Within ωB97M-V//ωB97X-D3(BJ), the gas-phase DEA reaction Sb(CF3)Cl2 + e⁻ → Sb(CF3)Cl + Cl⁻ (remark: not checked against measurements) is found to have an E_th (thermochemical, 0 K) of -0.26 eV.

the gas-phase reaction ZrCp(NMe2)3 + HF → ZrF(NMe2)3 + CpH was studied in transition-state theory on ωB97M-V//PBE0-D3(BJ) (remark: not checked against measurements; the barrier from the reactants' complex may be much higher), where its log10(k′/s⁻¹), with k′ the pseudo-first-order rate constant at 100 Pa co-reactant and 200 °C equals -1.3, its log10(k′/s⁻¹), with k′ the pseudo-first-order rate constant at 100 Pa co-reactant and 300 °C equals -0.6 and its log10(k′/s⁻¹), with k′ the pseudo-first-order rate constant at 100 Pa co-reactant and 400 °C equals -0.1.

Within RPBE//rev-vdW-DF2, A15 Mo3Al (Pm-3n) is found to have an E_f of -0.23 eV/atom.

thermal ALD of Rh on Rh(211) from Rh(acac)(CO)2, then O3 (doses: 10 Pa for 2 s then 100 Pa for 10 s, with 5 s purges, acac: acetylacetonate) was studied in a mean-field microkinetic model on rev-vdW-DF2 (worse than guessing on published processes) (remark: this model missed its lab check; every site acts as a step edge in the model; the precursor already loosens a ligand as it lands; the model has no sink for the precursor's carbon, so any that stays limits growth; no sign that the precursor is stable; saturation is unsure, as dense layers rebuild the surface; the precursor may go on decomposing, so the real window may end far lower; the film may be impure), where its atomic layer deposition window, upper temperature (scanned 50–400 °C) equals 400 °C.

A Cl atom (bonded to Ti, and to Si of the surface; one of 2 alike) of intact adsorbed TiCl4 on clean NiSi(010) (Pnma setting, b the shortest axis) (adsorbate coverage of 0.89 per nm²) was studied in PBEsol ΔSCF on r2SCAN+rVV10 geometries (remark: not checked against measurements; the thin slab distorts; the surface is metastable, as it has a lower form; may be in another magnetic state; at best metastable, as a reacted form is lower), where its ΔE_B(Cl 2p3/2) relative to Ti-bonded Cl in TiCl4 gas with the surface's pre-adsorption work function added equals -2.01 eV.

Within r2SCAN+rVV10, polar orthorhombic ZrO2 (space group 29) with cation-site Bi at 12.5% and compensating O vacancies on 3.12% of the O sublattice (fully relaxed, one Zr28Bi4O62 special quasirandom structure (SQS), single-domain, x_1 along the long axis and x_3 along P, with P referenced to fluorite) (remark: not checked against measurements) is found to have a stiffness tensor element c44 of 75 GPa, a stiffness tensor element c55 of 45 GPa and a stiffness tensor element c66 of 94 GPa.

The reaction Ni* + 2 Cl* + CH4(g) → NiCl(CH3)(g) + HCl(g) at the added Ni atom (originally bonded to 4 Cl) on (10-14) surface of NiCl2 with one extra NiCl2 unit (1.44 nm² surface cell) was studied in r2SCAN+rVV10 (remark: this method missed its lab check on which materials etch), where its overall reaction energy per removed atom equals 3.34 eV.

gaseous Mo(dmae)2⁺ (cation of: bis(2-dimethylaminoethoxo)molybdenum) was studied in ωB97M-V//ωB97X-D3(BJ), where its spin multiplicity of the ground state equals 4.